At the optB88-vdW//rev-vdW-DF2 level, AlHCl2 adsorbed on Al/Ir-terminated IrAl(110) (remark: the same calculation in rev-vdW-DF2 missed its lab check; a bond is so stretched that an adsorbate may be little more than its pieces) shows an adsorption energy (negative if bound) of -2.97 eV and a formation energy (against Al(s), HCl(g) and H2(g)) of -4.88 eV.